Task: estimate the r²SCAN+rVV10 result for CrV2Te6 in C2/m.
Answer: electrons per atom (filled shells, Cr 3d) 5.0, band centre from the Fermi level (filled shells, Cr 3d) -1.80 eV, electrons per atom (filled shells, V 3d) 3.9, band centre from the Fermi level (filled shells, V 3d) -1.74 eV, electrons per atom (filled shells, Te 5s) 1.9 and band centre from the Fermi level (filled shells, Te 5s) -10.98 eV